According to PW91, a sheet of W3MoS7Te (+1.2% biaxial strain in its plane) has a CBM effective mass of 0.35 mₑ.

According to GGA-PBEsol, Pb2TiSnO6 (lead titanium tin oxide) (space group P4/mmm) (remark: doubtful) has a CBM effective mass of 0.71 mₑ.

According to rev-vdW-DF2, In2B2N3P (space group Pmm2) (at 2 GPa) has a CBM effective mass of 0.24 mₑ.

At the GGA-PBE level, Sr2ZrSnO6 (strontium zirconium tin oxide) (space group P4/mmm) (remark: doubtful) shows a CBM effective mass of 0.36 mₑ.

At the GGA-PBE level, SnGe2SiO8 (space group Cmmm) shows a CBM effective mass of 0.25 mₑ.

According to LDA, Zn3PbSe2Te2 (space group Pm) has a CBM effective mass of 0.44 mₑ.

According to LDA, In3Ga2Al2P7 (indium gallium aluminum phosphide) (space group R3m) has a CBM effective mass of 0.12 mₑ.

At the GGA-PBEsol level, MgCd3Zn4O8 (space group P3m1) (-1% biaxial strain in the (0001) plane) shows a CBM effective mass of 0.08 mₑ.